DFT results

two-atom system of uncharged Sr and Hf in free space, spin-polarized (unrestricted), lowest state found / scalar-relativistic CCSD(T) (remark: unlike r2SCAN's) / number of spin-up minus spin-down electrons with the atoms 1.2 Å apart: 0.00 / number of spin-up minus spin-down electrons with the atoms 2 Å apart: 0.00 / number of spin-up minus spin-down electrons with the atoms 2.2 Å apart: 0.00
barium magnesium silicide (BaMg₄Si₃) [P4/mmm], relaxed using the r2SCAN functional / r²SCAN / ⟨vF⟩: 4.00 ×10⁵ m/s